Calculated properties

DFT (PBEsol) predicts that the (11-20) facet of ZnSnN2 (zinc tin nitride) (R3m) (thickness t = 10.2 Å) has an electron affinity χ of 4.80 eV.